Simulation summary

| Crystal | Symmetry | Case | Functional | Remark | Result | expt. |
|---|---|---|---|---|---|---|
| monoclinic ordered Mg0.2Zn0.2Cd0.6O | Cm, #8 | - | SevenNet-l3i5 (machine-learned potential) | - | formation energy from the elements -1.39 eV/atom | - |
| rhombohedral Zr3Ge3N8 | R3, #146 | Zr-site Sc (Sc(Zr)), 1 in 6 | GGA-PBE | doubtful: it includes the strain energy of another functional's geometry | substitution energy 1.03 eV | - |
| orthorhombic IrCu5Al6 | Pmmm, #47 | - | r²SCAN | - | DOS within ~0.4 eV of EF 0.217 states/eV per atom | - |
| InGaSb2 | Cm | - | r2SCAN+D3(BJ)-ATM | - | calculated band gap 0.00 eV | Ga0.5In0.5Sb (alloy, F-43m): band gap 0.43 eV |